Calculated properties

compound & symmetry & system & method & remark & result \\
\hline
HfTi3O8 & C2/m & +2.25% shear strain between [100] and [010] & PBEsol & - & hole effective mass (harmonic mean over directions) 2.624 mₑ; strain-induced change in total energy 1.975 meV per atom; shear stress component 2.591 GPa \\
Sn2SSe & Pmn21 & - & rev-vdW-DF2 & - & hole effective mass (harmonic mean over directions) 0.252 mₑ \\
AlGa2N3 & Cc & - & TASK & - & hole effective mass (harmonic mean over directions) 0.517 mₑ \\
WMoTe4 & P-6m2 & - & r2SCAN+rVV10 & doubtful & hole effective mass (harmonic mean over directions) 0.532 mₑ \\